DFT results

Crystal; Case; Method; Remark; Result
bare cobalt(0001); "reaction MoCl5 → MoCl5* (between the inhibitors) at a full inhibitor layer of butylphosphonic acid (bound by BuPO3H2 → PC4H10O3* + ½ H2; 5.4 per nm²), less one molecule per cell,, surface cell area 1.47 nm², p = 10 Pa"; transition-state theory on optB88-vdW//r2SCAN+rVV10; "not checked against measurements; each molecule is taken to wait as the bound ion; from a constrained structure, not a true saddle; the adsorbed precursor is ionized, so this holds only at about one per cell; the inhibitors move aside, over an unknown barrier; the top may be a constrained point on the way into the layer; with estimated vibrations"; log10 k_fwd (k_fwd in s⁻¹, adsorbed reactant) at 400 °C 1.1
bare copper(111); "reaction Hf(OiPr)4 → C12H27HfO4* + H* (by C-H scission; Hf(OiPr)4 = tetraisopropoxohafnium) at a full inhibitor layer of butanethiol (bound by BuSH → C4H9S* + ½ H2; 6.1 per nm²), surface cell area 1.48 nm², p = 10 Pa"; transition-state theory on rev-vdW-DF2//r2SCAN+rVV10; "not checked against measurements; a surface atom is drawn up, over an unknown barrier; from a constrained structure, not a true saddle; with estimated vibrations"; "log10 k_fwd (k_fwd in s⁻¹, adsorbed reactant) at 250 °C -20.7; log10 of the reaction probability per surface collision at 250 °C -35.5"
amorphous MoO3 with 4.1 OH/nm² (model of the native oxide on Mo); "reaction Ru(tmm)(CO)3 → Ru(tmm)(CO)2* + CO (Ru(tmm)(CO)3 = tricarbonyl(trimethylenemethane)ruthenium) at a full inhibitor layer of (dimethylamino)trimethylsilane (bound by SiMe3(NMe2) + H* → SiC3H9* + C2H7N; 2.7 per nm²), surface cell area 1.46 nm², p = 10 Pa"; transition-state theory on optB88-vdW//r2SCAN+rVV10; "not checked against measurements; one patch of a glass that a learned potential made; with estimated vibrations"; "log10 k_fwd (k_fwd in s⁻¹, adsorbed reactant) at 250 °C -4.7; lg(k_rev/s⁻¹), T = 250 °C 9.7; log10 of the desorption rate constant of the gaseous product in s⁻¹ at 250 °C 12.5; log10 of the reaction probability per surface collision at 250 °C -16.8"
bare C54-TiSi2(001); "reaction Hf(NMe2)4 → C8H23HfN4* + H* (by C-H scission; Hf(NMe2)4 = tetrakis(dimethylamido)hafnium) at a full inhibitor layer of pyridine (bound by pyridine → C5H4N* + H*; 3.8 per nm²), 1.57 nm² cell, gas at 10 Pa"; transition-state theory on rev-vdW-DF2//r2SCAN+rVV10; "not checked against measurements; the slab has a lower form; with estimated vibrations"; "log10 k_fwd (k_fwd in s⁻¹, adsorbed reactant) at 250 °C -13.1; lg(k_rev/s⁻¹), T = 250 °C 5.3; log10 of the reaction probability per surface collision at 250 °C -27.5"
Si(100)-(2×1) surface with one OH and one H per dimer and all OH groups aligned on one side of the row; reaction Si-H* + Ru(tmm)(CO)3 → Si-Ru(CO)3(tmm·H)* (Ru(tmm)(CO)3 = tricarbonyl(trimethylenemethane)ruthenium), surface cell area 1.18 nm², p = 10 Pa; transition-state theory on optB88-vdW//r2SCAN+rVV10; "r2SCAN+rVV10 missed its lab check on sticking probabilities; from a constrained structure, not a true saddle; with estimated vibrations"; log10 k_fwd (k_fwd in s⁻¹, adsorbed reactant) at 250 °C -2.9
bare tungsten(110); "reaction [C5H14NSi]* + Y(MeCp)3 → MeCp* + [C5H14NSi]Y(MeCp)2* (Y(MeCp)3 = tris(methylcyclopentadienyl)yttrium) at a full inhibitor layer of (dimethylamino)trimethylsilane (bound by SiMe3(NMe2) → SiC5H14N* + ½ H2; 2.0 per nm²), surface cell area 1.48 nm², p = 10 Pa"; transition-state theory on optB88-vdW//r2SCAN+rVV10; "not checked against measurements; from a constrained structure, not a true saddle; with estimated vibrations"; log10 k_fwd (k_fwd in s⁻¹, adsorbed reactant) at 250 °C -5.9
bare NiSi(010), in the setting Pnma, whose b is the shortest axis; "reaction Ru(EtCp)2 → Ru(EtCp)* + EtCp* (Ru(EtCp)2 = bis(ethylcyclopentadienyl)ruthenium) at a full inhibitor layer of butanethiol (bound by BuSH → C4H9S* + H*; 4.4 per nm²), 1.13 nm² cell, gas at 10 Pa"; transition-state theory on optB88-vdW//r2SCAN+rVV10; "not checked against measurements; a structure isn't fully relaxed; a surface atom is drawn up, over an unknown barrier; from a constrained structure, not a true saddle; other bonds change too; the inhibitors move aside, over an unknown barrier; the slab has a lower form; with estimated vibrations"; log10 k_fwd (k_fwd in s⁻¹, adsorbed reactant) at 250 °C -46.9
amorphous SiO2 with a methylated surface, used as a model of SiOCH, having 2.8 Si-CH3 and 1.4 OH per square nanometer; "reaction O-[C3H9Si]* + Cu(dmap)2 → O-Cu(dmap)* + [C3H9Si]dmap (Cu(dmap)2 = bis(1-dimethylamino-2-propoxo)copper) at a full inhibitor layer of (dimethylamino)trimethylsilane (bound by SiMe3(NMe2) + H* → SiC3H9* + C2H7N; 0.7 per nm²), surface cell area 1.45 nm², p = 10 Pa"; transition-state theory on HSE06-D3(BJ)//r2SCAN+rVV10; "not checked against measurements; one patch of a glass that a learned potential made; the slab may have a lower form; with estimated vibrations"; log10 k_fwd (k_fwd in s⁻¹, adsorbed reactant) at 250 °C -2.8
bare platinum(111); "reaction [C2H3O2]* + Hf(NMe2)4 → NMe2* + [C2H3O2]Hf(NMe2)3* (Hf(NMe2)4 = tetrakis(dimethylamido)hafnium) at a full inhibitor layer of acetic acid (bound by AcOH → C2H3O2* + ½ H2; 7.2 per nm²), less one molecule per cell,, surface cell area 1.67 nm², p = 10 Pa"; transition-state theory on rev-vdW-DF2//r2SCAN+rVV10; "not checked against measurements; from a constrained structure, not a true saddle; with estimated vibrations"; log10 k_fwd (k_fwd in s⁻¹, adsorbed reactant) at 250 °C -23.4
aminated monoclinic HfO2(001), with 3.8 bridging NH2 and 3.8 bridging OH per nm²; "reaction O-H* + HfCl4 → O-HfCl3* + HCl at a full inhibitor layer of aniline (bound by aniline + NH2* → C6H6N* + NH3; 3.8 per nm²), 1.06 nm² cell, gas at 10 Pa"; transition-state theory on HSE06-D3(BJ)//r2SCAN+rVV10; "not checked against measurements; from a constrained structure, not a true saddle; the slab has a lower form; the true top may be higher; with estimated vibrations"; log10 k_fwd (k_fwd in s⁻¹, adsorbed reactant) at 250 °C -8.9
wurtzite CoO(0001) with 5.7 bridging OH per nm² (a model of cobalt's native oxide); "reaction O-H* + Hf(NMe2)4 → O-Hf(NMe2)3* + HNMe2 (Hf(NMe2)4 = tetrakis(dimethylamido)hafnium) at a full inhibitor layer of butylphosphonic acid (bound by BuPO3H2 → PC4H10O3* + H*; 2.8 per nm²), 1.40 nm² cell, gas at 10 Pa"; transition-state theory on HSE06-D3(BJ)//r2SCAN+rVV10; "not checked against measurements; a surface atom is drawn up, over an unknown barrier; an unconfirmed saddle; other bonds change too; the true top may be higher; with estimated vibrations"; log10 k_fwd (k_fwd in s⁻¹, adsorbed reactant) at 250 °C 8.5
hydroxylated wurtzite ZnO(0001), with 5.6 bridging OH per nm²; reaction O-H* + Ru(dmbd)(CO)3 → O-Ru(CO)3(dmbd·H)* (Ru(dmbd)(CO)3 = tricarbonyl(2,3-dimethylbutadiene)ruthenium), 1.08 nm² cell, gas at 10 Pa; transition-state theory on HSE06-D3(BJ)//r2SCAN+rVV10; "r2SCAN+rVV10 missed its lab check on sticking probabilities; a lower path may exist; a lower, reacted state exists; the polar slab has an unscreened field; with estimated vibrations"; log10 k_fwd (k_fwd in s⁻¹, adsorbed reactant) at 250 °C -4.5
bare molybdenum(110); "reaction [C8H18O3P]* + MoO2Cl2 → Cl* + [C8H18O3P]MoO2Cl* at a full inhibitor layer of octylphosphonic acid (bound by OctPO3H2 → PC8H18O3* + ½ H2; 5.9 per nm²), surface cell area 1.54 nm², p = 10 Pa"; transition-state theory on optB88-vdW//r2SCAN+rVV10; "not checked against measurements; a structure isn't fully relaxed; from a constrained structure, not a true saddle; its electronic state is in doubt; with estimated vibrations"; log10 k_fwd (k_fwd in s⁻¹, adsorbed reactant) at 400 °C -26.2
amorphous Al2O3 with 7.2 OH per nm²; "reaction O-H* + MoO2Cl2 → O-MoO2Cl* + HCl at a full inhibitor layer of octylphosphonic acid (bound by OctPO3H2 → OctPO3H2*; 4.5 per nm²), 1.11 nm² cell, gas at 10 Pa"; transition-state theory on rev-vdW-DF2//r2SCAN+rVV10; "not checked against measurements; an unconfirmed saddle; one patch of a glass that a learned potential made; the reference layer relaxed to a lower form; the slab has a lower form; with estimated vibrations"; log10 k_fwd (k_fwd in s⁻¹, adsorbed reactant) at 400 °C -5.7
Si0.5Ge0.5(100), with OH on each dimer's Si and H on its Ge, on alternate sides of the row; reaction Ge-H* + MoCl5 → Ge-MoCl4* + HCl, 1.22 nm² cell, gas at 10 Pa; transition-state theory on HSE06-D3(BJ)//r2SCAN+rVV10; "r2SCAN+rVV10 missed its lab check on sticking probabilities; a higher saddle may lie on the way; an unconfirmed saddle; its electronic state is in doubt; one random arrangement of the alloy; with estimated vibrations"; log10 k_fwd (k_fwd in s⁻¹, adsorbed reactant) at 250 °C 6.0
bare ruthenium(10-10); reaction Hf(NMe2)4 → Hf(NMe2)3* + NMe2* (Hf(NMe2)4 = tetrakis(dimethylamido)hafnium), surface cell area 0.92 nm², p = 10 Pa; transition-state theory on rev-vdW-DF2//r2SCAN+rVV10; "this method missed its lab check on sticking probabilities; crowded by its periodic images; its electronic state is in doubt; r2SCAN+rVV10's magnetism here may be an artefact; with estimated vibrations"; log10 k_fwd (k_fwd in s⁻¹, adsorbed reactant) at 250 °C 7.4
clean TiN(100); "reaction RuCpEt(CO)2 → Ru(C5H5)(CO)2* + Et* (RuCpEt(CO)2 = dicarbonyl(cyclopentadienyl)(ethyl)ruthenium) at a full inhibitor layer of butanethiol (bound by BuSH → C4H9S* + ½ H2; 5.6 per nm²), surface cell area 1.78 nm², p = 10 Pa"; transition-state theory on optB88-vdW//r2SCAN+rVV10; "not checked against measurements; from a constrained structure, not a true saddle; its electronic state is in doubt; the reference layer relaxed to a lower form; with estimated vibrations"; log10 k_fwd (k_fwd in s⁻¹, adsorbed reactant) at 250 °C -40.3
amorphous RuO2 film on Ru(0001) bearing 3.8 OH/nm² (model of the native oxide on Ru); "reaction Ru(EtCp)2 → C14H17Ru* + H* (by C-H scission; Ru(EtCp)2 = bis(ethylcyclopentadienyl)ruthenium) at a full inhibitor layer of (dimethylamino)trimethylsilane (bound by SiMe3(NMe2) + H* → SiC3H9* + C2H7N; 2.5 per nm²), surface cell area 1.57 nm², p = 10 Pa"; transition-state theory on optB88-vdW//r2SCAN+rVV10; "not checked against measurements; from a constrained structure, not a true saddle; its electronic state is in doubt; one patch of a glass that a learned potential made; with estimated vibrations"; "log10 k_fwd (k_fwd in s⁻¹, adsorbed reactant) at 250 °C -12.8; log10 of the forward turnover frequency in s⁻¹ at 250 °C, neglecting the reverse reaction -18.9"
hydroxylated m-ZrO2(-111) with 4.5 × 10¹⁴ bridging OH/cm²; "reaction O-H* + HfCl4 → O-HfCl3* + HCl at a full inhibitor layer of (dimethylamino)trimethylsilane (bound by SiMe3(NMe2) + H* → SiC3H9* + C2H7N; 3.0 per nm²), surface cell area 1.33 nm², p = 10 Pa"; transition-state theory on optB88-vdW//r2SCAN+rVV10; "not checked against measurements; from a constrained structure, not a true saddle; the top may be a constrained point on the way into the layer; with estimated vibrations"; log10 k_fwd (k_fwd in s⁻¹, adsorbed reactant) at 250 °C -4.4
hydroxylated hexagonal La2O3(0001), with 10.0 OH per nm²; "reaction HfCl4 → HfCl3* + Cl* at a full inhibitor layer of aniline (bound by aniline + OH* → C6H6N* + H2O; 3.3 per nm²), less one molecule per cell,, 1.20 nm² cell, gas at 10 Pa"; transition-state theory on HSE06-D3(BJ)//r2SCAN+rVV10; "not checked against measurements; from a constrained structure, not a true saddle; the inhibitors move aside, over an unknown barrier; the slab has a lower form; the surface has many forms, and lower ones may exist; with estimated vibrations"; log10 k_fwd (k_fwd in s⁻¹, adsorbed reactant) at 250 °C 9.0
amorphous WO3 with 4.1 OH per nm² (a model of tungsten's native oxide); "reaction O-[C6H11]* + MoO2Cl2 → O-MoOCl2(O[C6H11])* at a full inhibitor layer of 3-hexyne (bound by hexyne + H* → C6H11*; 2.7 per nm²), 1.46 nm² cell, gas at 10 Pa"; transition-state theory on rev-vdW-DF2//r2SCAN+rVV10; "not checked against measurements; a surface atom is drawn up, over an unknown barrier; from a constrained structure, not a true saddle; its electronic state is in doubt; one patch of a glass that a learned potential made; with estimated vibrations"; log10 k_fwd (k_fwd in s⁻¹, adsorbed reactant) at 400 °C -8.6
bare iridium(111); "reaction [C5H14NSi]* + MoO2Cl2 → Cl* + [C5H14NSi]MoO2Cl* at a full inhibitor layer of (dimethylamino)trimethylsilane (bound by SiMe3(NMe2) → SiC5H14N* + ½ H2; 1.9 per nm²), surface cell area 1.59 nm², p = 10 Pa"; transition-state theory on rev-vdW-DF2//r2SCAN+rVV10; "not checked against measurements; an unconfirmed saddle; with estimated vibrations"; log10 k_fwd (k_fwd in s⁻¹, adsorbed reactant) at 400 °C 5.8
amorphous Si3N4 surface with 4.3 NH2 nm⁻² and 4.3 NH nm⁻²; "reaction [C6H5O]* + Ru(EtCp)2 → EtCp* + [C6H5O]Ru(EtCp) (Ru(EtCp)2 = bis(ethylcyclopentadienyl)ruthenium) at a full inhibitor layer of phenol (bound by phenol → C6H5O* + H*; 1.7 per nm²), surface cell area 1.16 nm², p = 10 Pa"; transition-state theory on optB88-vdW//r2SCAN+rVV10; "not checked against measurements; from a constrained structure, not a true saddle; its edge-sharing tetrahedra may be unusually reactive; one patch of a glass that a learned potential made; the slab has a lower form; with estimated vibrations"; log10 k_fwd (k_fwd in s⁻¹, adsorbed reactant) at 250 °C -39.1
(0001) face of 4H-SiC with a single hydrogen atom on every outermost silicon; reaction Si-H* + Hf(MeCp)2Me(OMe) → Si-Me* + HfH(MeCp)2(OMe) (Hf(MeCp)2Me(OMe) = methoxo(methyl)bis(methylcyclopentadienyl)hafnium), surface cell area 0.98 nm², p = 10 Pa; transition-state theory on HSE06-D3(BJ)//r2SCAN+rVV10; "r2SCAN+rVV10 missed its lab check on sticking probabilities; a lower path may exist; on the hexagonally stacked one of this polytype's two terraces; with estimated vibrations"; log10 k_fwd (k_fwd in s⁻¹, adsorbed reactant) at 250 °C -13.6